Simulation summary

compound	symmetry	system	functional	remark	diffusion activation energy at constant vacancy concentration [eV]
NiSi₂	Fm3̄m	vacancy-mediated migration of Cu, substitutional on the Si site, paired with V_Si	PBEsol on r2SCAN geometries	the same calculation in r2SCAN missed its lab check	1.75
TaB₂	P6/mmm	vacancy-mediated migration of Li, substitutional on the Ta site, paired with V_Ta	RPBE on r2SCAN geometries	the same calculation in r2SCAN missed its lab check	5.88
NbB₂	P6/mmm	vacancy-mediated migration of Sb, substitutional on the Nb site, paired with V_Nb	PBEsol on r2SCAN geometries	the same calculation in r2SCAN missed its lab check	5.08
Ni3Si	Pm-3m	K migration by the vacancy mechanism, on Ni's site, paired with a vacancy of Ni	optB86b-vdW on r2SCAN geometries	the same calculation in r2SCAN missed its lab check	0.44
Pd₂Si	P6̄2m	vacancy-mediated migration of Cu, substitutional on the Pd site, paired with V_Pd	optB86b-vdW on r2SCAN geometries	the same calculation in r2SCAN missed its lab check	0.84
OsAl	Pm3̄m	vacancy-mediated migration of Ru, substitutional on the Al site, paired with V_Al	r2SCAN	this method missed its lab check; an upper bound	3.93
Mo₃Al	Pm3̄n	vacancy-mediated migration of Cu, substitutional on the Mo site, paired with V_Mo	optB86b-vdW on r2SCAN geometries	the same calculation in r2SCAN missed its lab check; an upper bound	2.30
NbAl₃	I4/mmm	vacancy-mediated migration of Ir, substitutional on the Al site, paired with V_Al	PBEsol on r2SCAN geometries	the same calculation in r2SCAN missed its lab check	1.99
NbN	P6̄m2	vacancy-mediated migration of Cd, substitutional on the Nb site, paired with V_Nb	optB86b-vdW on r2SCAN geometries	the same calculation in r2SCAN missed its lab check	2.47
Ti₃SiC₂	P6₃/mmc	vacancy-mediated migration of Cr, substitutional on the Si site, paired with V_Si	RPBE on r2SCAN geometries	the same calculation in r2SCAN missed its lab check	0.76
HfC	Fm3̄m	vacancy-mediated migration of Nb, substitutional on the Hf site, paired with V_Hf	optB86b-vdW on r2SCAN geometries	the same calculation in r2SCAN missed its lab check	5.92
V₂N	P3̄1m	vacancy-mediated migration of Mo, on the V sublattice, in a pair with one V vacancy	PBEsol on r2SCAN geometries	the same calculation in r2SCAN missed its lab check; a lower path may be missing	2.51
ScAl	Pm3̄m	vacancy-mediated migration of Os, begun from Os on an Sc site and an Sc vacancy, lowest pair configuration with Os relocated to an Al site	optB86b-vdW on r2SCAN geometries	the same calculation in r2SCAN missed its lab check	1.14
IrAl	Pm3̄m	vacancy-mediated migration of Rh, substitutional on the Al site, paired with V_Al	r2SCAN	this method missed its lab check; the ideal crystal is unstable in this method; may not be converged with the cell's size; an upper bound	2.46
NbSi₂	P6₂22	vacancy-mediated migration of Os, substitutional on the Nb site, paired with V_Nb	r2SCAN	this method missed its lab check; an upper bound	4.82
TiAlN₂	I4₁/amd	vacancy-mediated migration of Sb, ordered alloy, substitutional on the N site, paired with a N vacancy	PBEsol on r2SCAN geometries	the same calculation in r2SCAN missed its lab check	2.59
V2AlC	P63/mmc	Sc migration by the vacancy mechanism, on Al's site, paired with a vacancy of Al	r2SCAN	this method missed its lab check; an upper bound	0.91
TiAl₃	I4/mmm	vacancy-mediated migration of Re, begun from Re on an Al site and an Al vacancy, lowest pair configuration with Re relocated to an Ti site	PBEsol on r2SCAN geometries	the same calculation in r2SCAN missed its lab check	0.74
RuTi	Pm-3m	Re migration by the vacancy mechanism, on Ti's site, paired with a vacancy of Ti	PBEsol on r2SCAN geometries	the same calculation in r2SCAN missed its lab check; may not be converged with the cell's size	3.52
Nb₂N	P3̄1m	vacancy-mediated migration of Cd, substitutional on the Nb site, paired with V_Nb	PBEsol on r2SCAN geometries	the same calculation in r2SCAN missed its lab check	3.07
TiC	Fm3̄m	vacancy-mediated migration of Ga, substitutional on the C site, paired with V_C	RPBE on r2SCAN geometries	the same calculation in r2SCAN missed its lab check	2.35
W₂C	P3̄1m	vacancy-mediated migration of Pt, substitutional on the W site, paired with V_W	RPBE on r2SCAN geometries	the same calculation in r2SCAN missed its lab check	2.59
TaC	Fm-3m	K migration by the vacancy mechanism, on Ta's site, paired with a vacancy of Ta	PBEsol on r2SCAN geometries	the same calculation in r2SCAN missed its lab check	5.67
Ni₂Si	Pnma	vacancy-mediated migration of Co, substitutional on the Ni site, paired with a Ni vacancy, b < a < c setting	RPBE on r2SCAN geometries	the same calculation in r2SCAN missed its lab check	1.16